Calculations on HgPb<sub>3</sub>Se<sub>3</sub>Te (R3m, rhombohedral) with GGA-PBEsol yield a calculated bandgap energy of 0.52 eV. Calculations on Sr<sub>2</sub>ZnCdO<sub>2</sub>S<sub>2</sub> (Cm, monoclinic) with r²SCAN yield a softest optical mode frequency at q = 0 (negative if unstable) of 55.81 cm⁻¹, an average electronic part of the relative permittivity of 4.287 and a long-wavelength index of refraction (isotropic average) of 2.071.